Calculated properties

V₂Ba₂Se₂OF₂ [No. 139]
functional: PBEsol
remark: not the ground state; doubtful: it relaxed to a cell whose proportions differ from the given one's by over 8%
net magnetization: 0.26 μ_B/atom

ordered ZrSSe₀.₅Te₀.₅ [No. 156], lattice fixed to that of Pt₂S₂SeTe
functional: r²SCAN+rVV10
mean nearest-neighbour distance: 2.578 Å
mean Zr-site bond distance (CN = 6): 2.618 Å

ordered PbGe₃.₅Si₁.₅ [No. 156]
functional: r²SCAN+rVV10
ΔE_f: 0.21 eV per atom

Ga₇As₃Sb₄ [No. 160]
functional: PET-MAD-S 1.6+D3(BJ) (machine-learned potential)
minimum optical phonon frequency ω_min at the Γ point (imaginary modes negative): 30.14 1/cm
lattice thermal conductivity (κ_xx + κ_yy + κ_zz)/3 at 300 K: 19.92 W m⁻¹ K⁻¹
lattice thermal conductivity κ_⊥ (normal to c) at 300 K: 21.94 W m⁻¹ K⁻¹
lattice thermal conductivity κ_L along c at 300 K: 15.88 W m⁻¹ K⁻¹
average κ_L at 300 K (isotopically pure): 20.29 W m⁻¹ K⁻¹